Simulation summary

r2SCAN meta-GGA predicts that Mg-site Zr in MgO (defect charge +1, spin magnetic moment 1 μB) has a Zr displacement from the ideal lattice site of 0.00 Å.